amorphous HfO<sub>2</sub> slab terminated by 6.7 F per nm², Mo(CO)6 adsorbed, lateral cell area: 1.19 nm²
functional: r²SCAN+rVV10
remark: includes a rearrangement of the surface; one patch of a glass that a learned potential made; the slab has a lower form
nearest-neighbour distance from the molecule's O to surface Hf: 2.38 Å
sum of the Bader net atomic charges over the adsorbed molecule: 0.05 e